## HfZrS2Te2 in C2/m
r2SCAN+D3(BJ) results
average DOS within approximately ±0.2 eV of the Fermi level: 0.104 states/eV per atom

## Y8IrZn2(110) in C2/m, t_film = 9.6 Å
DFT (PBEsol) results
average DOS within approximately ±0.2 eV of the Fermi level: 1.221 states/eV per atom

## BaSr2Ga2Si2(100) in Immm, t_film = 10.4 Å
hybrid DFT (HSE06) results
average DOS within approximately ±0.2 eV of the Fermi level: 0.572 states/eV per atom

## Pt2Ga2Al(10-10) in P-3m1, t_film = 11.0 Å
DFT (PBEsol) results
average DOS within approximately ±0.2 eV of the Fermi level: 0.332 states/eV per atom

## Mg2Pd3Zn(110) in P4/mmm, t_film = 6.3 Å
hybrid DFT (HSE06) results
average DOS within approximately ±0.2 eV of the Fermi level: 0.324 states/eV per atom

## Nb4WSi3(101) in I4/mcm, t_film = 11.2 Å
HISS results
average DOS within approximately ±0.2 eV of the Fermi level: 0.338 states/eV per atom

## Pd7In, (100) slab, slab thickness of about 8 Å
hybrid DFT (HSE06) results
average DOS within approximately ±0.2 eV of the Fermi level: 0.677 states/eV per atom

## Ru2CoNiGe4 in Cm
DFT (PBEsol) results
average DOS within approximately ±0.2 eV of the Fermi level: 0.487 states/eV per atom
VRH shear modulus G: 71.15 GPa
VRH-averaged elastic modulus E: 188.4 GPa
ν_VRH: 0.324
polycrystalline longitudinal elastic wave velocity vl: 5.483 km/s
polycrystalline transverse sound velocity: 2.798 km/s

## CaYS2(11-20) in P63/mmc, t_film = 9.7 Å
DFT (r2SCAN) results
average DOS within approximately ±0.2 eV of the Fermi level: 0.596 states/eV per atom

## Zr2Ni2Sn(100) in P42/mnm, t_film = 14.0 Å
SOGGA results
average DOS within approximately ±0.2 eV of the Fermi level: 0.710 states/eV per atom

## MgNi2Si2, (100) film, about 11 Å thick (on the ordered crystal's own axes), with Sc for the outermost Mg
hybrid DFT (HSE06) results
average DOS within approximately ±0.2 eV of the Fermi level: 0.417 states/eV per atom

## YSc2Te4, (001) slab, slab thickness of about 13 Å, surface indexed in the ordered cell
DFT (r2SCAN) results
average DOS within approximately ±0.2 eV of the Fermi level: 0.546 states/eV per atom

## BaFeSi3 in I4mm
hybrid DFT (HSE06) results
average DOS within approximately ±0.2 eV of the Fermi level: 0.502 states/eV per atom

## Ga8Sn(110) in I4/mmm, t_film = 12.3 Å
DFT (PBEsol) results
remark: doubtful
average DOS within approximately ±0.2 eV of the Fermi level: 0.401 states/eV per atom

## MgGa2Al2 in I4/mmm, (100) surface, 4.1 Å film
DFT (r2SCAN) results
remark: doubtful
average DOS within approximately ±0.2 eV of the Fermi level: 0.342 states/eV per atom

## C49 TiSi2 in Cmcm, (110) surface, 13.6 Å film
DFT (PBEsol) results
average DOS within approximately ±0.2 eV of the Fermi level: 0.403 states/eV per atom